DFT results

## rhombohedral AlGaO₃ (R3̄, rhombohedral)
GGA-PBEsol results
energy relative to the R3c order: 12.13 meV/atom

## ScGaO3 (R32), R32 order with 12% unlike pairs
r²SCAN results
remark: doubtful: it includes the strain energy of another functional's geometry
energy relative to the R3c order: 1.811 meV/atom

## rhombohedral lithium bismuthate (LiBiO₃) (R3̄, rhombohedral)
SevenNet-l3i5 (machine-learned potential) results
energy relative to the R3c order: 7.971 meV/atom